Computed values

1. Ge₄Te₃Se (010) surface (P2/c, No. 13): the study of adsorption in HSE06+D4 (starting from r2SCAN+rVV10's structures) HSE06-D4 E_ad of O 1.55 eV
2. Nb₂NiAs (100) surface (P2₁/m, No. 11): the study of adsorption in HSE06+D4 (starting from r2SCAN's structures) HSE06-D4 E_ad of O -1.83 eV
3. Sc₂TlP (101̄4) surface (R3̄m, No. 166): the study of adsorption in HSE06+D4 (starting from r2SCAN's structures) HSE06-D4 E_ad of O -1.53 eV, HSE06-D4 E_ad of S -2.19 eV, E_ads(O) − E_ads(S) (HSE06+D4) 0.66 eV
4. TiAs₂ (titanium diarsenide) (Pnnm, No. 58), (100) facet: the study of adsorption in HSE06+D4 (starting from r2SCAN's structures) HSE06-D4 E_ad of O -1.03 eV
5. AgIn₂AsS₂ (010) surface (Cc, No. 9): the study of adsorption in HSE06+D4 (starting from r2SCAN+rVV10's structures) HSE06-D4 E_ad of O 1.86 eV, HSE06-D4 E_ad of S 0.20 eV, E_ads(O) − E_ads(S) (HSE06+D4) 1.655 eV
6. zinc-blende ZnPo (110) surface: the study of adsorption in HSE06+D4 (starting from r2SCAN's structures) HSE06-D4 E_ad of O 2.05 eV, HSE06-D4 E_ad of S 0.34 eV, E_ads(O) − E_ads(S) (HSE06+D4) 1.708 eV
7. Ga₂SbAs (102) surface (I4̄2d, No. 122): the study of adsorption in HSE06+D4 (starting from r2SCAN's structures) HSE06-D4 E_ad of O 0.80 eV, HSE06-D4 E_ad of S -0.33 eV, E_ads(O) − E_ads(S) (HSE06+D4) 1.132 eV
8. Nb2InC MAX phase (P63/mmc), (10-10) surface: the study of adsorption in HSE06+D4 (starting from r2SCAN's structures) HSE06-D4 E_ad of O -1.317 eV